Simulation summary

compound, space group, method, result
VCr5Pd2, P-4m2, r²SCAN, atomic volume 12.6 Å3/atom
SrYIr4, F-43m, GGA-PBEsol, density of states within about 0.4 eV of the Fermi energy 0.777 states/eV per atom